Computed values

- rocksalt indium phosphide in Fm3̄m, #225, Ca-for-In substitution, 1 of 16 replaced: GAM density of states within about 0.4 eV of the Fermi level 0.526 states/eV per atom
- β-MoGe2 in I4/mmm, Pb substituting for Mo, 6.25% Pb: DFT (r2SCAN) density of states within about 0.4 eV of the Fermi level 0.287 states/eV per atom